DFT results

AlInPAs (space group R3m), biaxially strained by +3% in the (0001) plane, cell otherwise fixed
functional: GGA-PBEsol
theoretical smallest direct gap: 0.539 eV